[DFT (r2SCAN)] orthorhombic Hf₄NiPt₃ (Pmm2): shear modulus = 57 GPa, Young's modulus = 155 GPa
[DFT (r2SCAN)] hexagonal Ti₃S₄ (P6₃/m): shear modulus = 55 GPa, Young's modulus = 134 GPa
[r²SCAN+rVV10] orthorhombic Ba₁₁SnSiAs₈ (Iba2): shear modulus = 16 GPa, Young's modulus = 40 GPa
[DFT (r2SCAN)] rhombohedral scandium iodide (R3̄c): shear modulus = 17 GPa, Young's modulus = 40 GPa
[r²SCAN+rVV10] tetragonal LiBeN (P4/nmm): shear modulus = 92 GPa, Young's modulus = 224 GPa
[DFT (r2SCAN)] Heusler Pd₂ZrIn: shear modulus = 36 GPa, Young's modulus = 101 GPa
[DFT-PBEsol] cubic BeAl₂Se₄ (Fd3̄m): shear modulus = 47 GPa, Young's modulus = 117 GPa
[r²SCAN+U] Na4Cu2TiGeO8 (P-1): shear modulus = 70 GPa, Young's modulus = 174 GPa
[r²SCAN+U+rVV10] monoclinic CrVO₂(OH)₂ (C2/m): shear modulus = 49 GPa, Young's modulus = 130 GPa
[r²SCAN+U] K5Cu3O4 (P21): shear modulus = 11 GPa, Young's modulus = 30 GPa
[DFT (r2SCAN)] monoclinic ZnBeVBO₆ (C2): shear modulus = 62 GPa, Young's modulus = 157 GPa
[DFT (r2SCAN)] rhombohedral ordered IrSb₂.₂₅As₀.₇₅ (R3): shear modulus = 73 GPa, Young's modulus = 181 GPa
[DFT (r2SCAN)] monoclinic NiIr₇Si₈ (Pm): shear modulus = 98 GPa, Young's modulus = 256 GPa
[r²SCAN+U] CuAmO2 (R-3m): shear modulus = 29 GPa, Young's modulus = 79 GPa
[DFT (r2SCAN)] Ta2CN (P63/mmc): shear modulus = 206 GPa, Young's modulus = 514 GPa
[r²SCAN+rVV10] rhombohedral SnBi₂Sb₂ (R3̄m): shear modulus = 24 GPa, Young's modulus = 64 GPa
[DFT (r2SCAN)] Nb2RuS6 (Cm): shear modulus = 23 GPa, Young's modulus = 58 GPa
[DFT (r2SCAN)] KSbTe2 (Fd-3m): shear modulus = 17 GPa, Young's modulus = 44 GPa
[DFT (r2SCAN)] DyMgB4 (Cmmm): shear modulus = 153 GPa, Young's modulus = 350 GPa
[r²SCAN+rVV10] monoclinic YCu₂ScTe₄ (P2/m): shear modulus = 26 GPa, Young's modulus = 66 GPa
[DFT (r2SCAN)] orthorhombic BeAlCrSe₄ (Imma): shear modulus = 50 GPa, Young's modulus = 125 GPa
[DFT (r2SCAN)] cubic RhCu₃Be₄ (Im3̄m): shear modulus = 76 GPa, Young's modulus = 198 GPa
[r²SCAN+rVV10] cubic Sc₂Cd₂O (Fd3̄m): shear modulus = 35 GPa, Young's modulus = 92 GPa
[DFT (r2SCAN)] orthorhombic HfNb₁₁In₂Sb₂ (Fmm2): shear modulus = 41 GPa, Young's modulus = 112 GPa